Formula; Symmetry; Case; Method; Result
SrPt2As2; P2_1/c; temperature: 300; Boltzmann equation in r2SCAN; "κ_l,avg (300 K, phonon BTE, r2SCAN) 6.63 W m⁻¹ K⁻¹; smallest principal value of the lattice thermal conductivity tensor at room temperature from the Boltzmann transport equation with r²SCAN 5.42 W m⁻¹ K⁻¹; κ_L anisotropy (max/min) at room temperature from the r²SCAN phonon BTE 1.42; average relative linewidth ⟨Γ/ω⟩ at room temperature from the r2SCAN phonon Boltzmann equation 0.83 %; proportion of κ_L due to wave-like phonon tunnelling at room temperature (Boltzmann equation, r2SCAN) 1.18 %"
HfTi2N2; Immm; -; DFT (r2SCAN); enthalpy of formation -1.68 eV/atom
RuSi2; Cmce; temperature: 300, carriers: holes, doping: 19; DFT (r2SCAN); "thermoelectric power factor (PF) anisotropy ratio, best/worst axis, with hole doping optimized for the best axis (AMSET, T = 300 K) 1.2; maximum p-type thermoelectric figure of merit at room temperature (assumed κ_L) 0.24; deformation potential constant for holes 1.5 eV; high-frequency dielectric constant used as input to AMSET 17.9; static permittivity entered in the AMSET transport calculation 34.4"
UWO6; P1; -; r2SCAN+U; enthalpy of formation -2.73 eV/atom
Rb3CuAu3; Cmcm; -; r2SCAN+rVV10; volume per atom 29.3 Å^3/atom
Pt5Al2O4 (01-18) surface; R-3m; -; DFT (r2SCAN); surface formation energy 1.64 J/m²
NaTiOF3; Cmc2_1; -; r2SCANh; enthalpy of formation -3.43 eV/atom
LiBe2GaO4; I-42m; -; hybrid DFT (HSE06); calculated bandgap energy 6.16 eV